{"formula": "Mo(110) (clean surface)", "case": "surface Mo atom (bonded to 10 Mo, and to O of the adsorbate; 0.1 Å above the adsorbate-free surface's top heavy atom) beside intact adsorbed BuOH, coverage 0.89 per nm²", "xc": "r²SCAN+rVV10", "shortest Mo-Mo bond distance [Å]": 2.72, "upper end of the Mo–Mo bond-length range [Å]": 3.18, "surface–adsorbate Mo–O bond length [Å]": 2.23}